{"formula": "a-Al2O3 with 7.2 F/nm²", "case": "top Al atom (originally bonded to 2 O and 2 F) carrying 1 I (the surface has 1 F fewer), 1.11 nm² supercell", "xc": "r2SCAN+rVV10", "remark": "one patch of a glass that a learned potential made; the surface is metastable, as it has a lower form", "q_Bader(Al) [e]": 2.52, "Δz of the Al atom (positive outward) [Å]": 0.04, "length of the shortest bond between Al and a surface atom [Å]": 1.75, "number of bonds still linking the Al atom to the surface": 3}